Calculations on S_O (site 1 of 2) in Mn2InTaO6 (space group R3, No. 146) (1 out of 24) with evGW@r²SCAN yield a calculated widest gap near the Fermi level of 3.499 eV and a calculated gap between filled and empty levels of 3.499 eV. With hybrid DFT (HSE06), we obtain for Ac2MnO2Se2 (space group P-1, No. 2) a calculated widest gap near the Fermi level of 2.990 eV, a calculated gap between filled and empty levels of 2.990 eV and a largest spin moment on one atom of 4.240 μB.